Computed values

SrCdHf₂O₆ (strontium cadmium hafnium oxide) in No. 225 | PBE0 | calculated electronic band gap 1.94 eV
intermetallic Nb₂W₂Mo₃ in No. 160 | BLYP (remark: doubtful: it includes the strain energy of another functional's geometry) | ΔEf 0.34 eV/atom